| Compound | Case | Method | Remark | Result |
|---|---|---|---|---|
| the gas-phase dissociative electron attachment e⁻ + RhH(chd) → RhH⁻ + chd | chd: 1,3-cyclohexadiene | ωB97M-V//ωB97X-D3(BJ) | not checked against measurements | 0 K thermochemical limit for the reaction 1.18 eV |
| gaseous LuH2 | name: lutetium dihydride | ωB97X-D3(BJ) | - | zero-point energy E_ZP 0.218 eV |
| gaseous InMe(OSiH3) | name: methyl(siloxo)indium | PBE0-D3(BJ)//ωB97X-D3(BJ) | not checked against measurements | vertical ionization energy 7.83 eV; adiabatic ionization energy (AIE) 6.74 eV; vertical electron affinity 1.53 eV; adiabatic electron affinity (EA_a) 1.94 eV; vertical detachment energy (VDE) of the anion 2.25 eV |
| gaseous SiH2(OMe)⁻ | singlet, anion of: dihydrido(methoxo)silicon | ωB97X-D3(BJ) | - | centre-to-ligand Si–H distance 1.559 Å; d(Si–O) 1.746 Å; θ_H-Si-H 92 deg; bond angle ∠(H–Si–O) 98 deg |
| CH3NC(CH3)NCH2 adsorbed on Al/Sc-terminated Al3Sc(111) precovered with 12.1 N per nm² | 1.16 nm² cell | rev-vdW-DF2 | the surface itself rearranges; the layer has a lower arrangement that the search missed; may include a further rebuilding of the surface | sum of net atomic Bader charges over the adsorbate -1.59 e; adsorption-induced work function change -1.75 eV; maximum harmonic vibrational wavenumber of the adsorbate 3047 cm^-1 |
| otherwise H-covered Ge(001)-2×1 | reaction BH3(g) → BH2* + H* (dissociative adsorption) at the two atoms of one dimer (bare Ge and bare Ge), 2.56 nm² cell | r2SCAN+rVV10 | this method missed its lab check on barriers | activation barrier relative to the adsorbed state 0.09 eV; transition-state energy relative to the separated reactants -1.48 eV |
| Cl substituting Co at the Σ3 (112)[1-10] symmetric tilt GB in Fm3̄m fluorite CoSi2 | areal solute density 1/1.04 nm⁻² | r²SCAN | not checked against measurements; the fracture surfaces are metastable; the host has moments that may be an artifact | Rice-Wang ΔW_sep per solute, most favorable free-surface site on either side of the fracture (< 0 embrittling) -5.16 eV; segregation-induced change in ideal work of fracture per unit area, solute at its most stable site on either fracture surface -0.80 J/m2; free-surface segregation energy ΔE_seg^FS in CoSi2, relative to the solute on a substitutional bulk site, for the most stable site on either fracture surface (negative = segregation favored) -5.69 eV |
| H-covered Si(001)-2×1, with its top two layers of Ge | reaction H* + H* → H2(g) (recombinative desorption) with one atom from each of two neighbouring top atoms that aren't dimerised (GeH-H and GeH-H), 2.36 nm² cell | transition-state theory on HSE06-D3(BJ)//r2SCAN+rVV10 | r2SCAN+rVV10 missed its lab check on barriers; a lower path may exist | log10 of the rate coefficient for crossing the barrier, in s⁻¹, at 400 °C -1.5; log10 of the rate coefficient for crossing the barrier, in s⁻¹, at 600 °C 2.2; log10 of the rate coefficient for crossing the barrier, in s⁻¹, at 800 °C 4.5; log10 of the rate coefficient for crossing the barrier, in s⁻¹, at 1000 °C 6.1 |
| Nb2CAs MAX phase | cell and coordinates from the r²SCAN meta-GGA | PBEsol + Boltzmann transport with a constant mean free path | the same calculation in r2SCAN missed its lab check | ordinary R_H (B ∥ a, B → 0, 295 K) -0.409 ×10⁻¹⁰ m³/C; ordinary weak-field Hall coefficient at 295 K with the field along the c axis (negative for electron-like carriers) -2.10 ×10⁻¹⁰ m³/C; orientationally averaged weak-field ordinary Hall coefficient at 295 K -0.973 ×10⁻¹⁰ m³/C |
| Si | nearest-neighbor Au_{Si}–C_{i} pair, charge 0, spin 3/2, about Cs symmetry, nucleus: Si with 4 Si at 2.32 to 2.36 Å, 3.31 Å from the atom with the most spin, mean of 2 alike | PBEsol on HSE06 geometries | a state with opposed spins is lower; the ground state is unsure; not a gapped ground state in this method | atomic spin population (Voronoi partitioning) 0.052 electrons |
| hydrolytic cleavage of the tantalum–oxygen bond of the Ta2O5 model compound TaO(OH)2-OTaO(OH)2 by H3O⁺ in aqueous acid | microsolvated by 4 additional H2O, c(etchant) = 1 mol/L, bond hydrolysis | r2SCAN-D4/SMD//B3LYP-D4 | this method missed its lab check; the metal has fewer neighbors than in many solids, so may react far more easily than its film; the metal may hold too few waters; ωB97M-V's barriers on metals are below measured ones; forms with a further bridge, which can be much lower, were left out | maximum Gibbs energy rise from the reactants or any minimum to a later transition state at 25 °C 65.1 kJ mol⁻¹; log10(k_Eyring/s⁻¹) per bond at 25 °C with 1 mol/L etchant 1.4 |
| amorphous In-Ga-Zn oxide (In:Ga:Zn = 1:1:4) | Zn atom (bonded to 4 O and 1 H; to 4 O without the defect; 1.73 Å from the defect) at interstitial H (charge -1; as H on metal; nearest metals Zn at 1.6 Å, Zn at 1.7 Å, Zn at 2.9 Å, Ga at 3.2 Å and In at 3.5 Å) | HSE06 on r2SCAN geometries | such values missed their lab check; a learned potential made the glass; usually not the lowest form at this charge; includes a lasting rearrangement of the glass | nuclear quadrupole coupling constant C_Q of ⁶⁷Zn 11.0 MHz |